DFT results

According to r²SCAN+D3(BJ)-ATM, AlVO4 (aluminum orthovanadate) (No. 227) has a min. optical phonon freq. at Γ (imag. as negative) of 154.0 1/cm, a mean clamped-ion dielectric constant of 4.024, a static refractive index n(0) averaged over directions of 2.006 and a birefringence n_∥ − n_⊥ relative to the optic axis of 0.000. At the LDA level, Hg2Cd4S4TeSe (No. 1) (+4.5% biaxial strain in the (001) plane) shows an average volume per atom of 27.6 Å3/atom.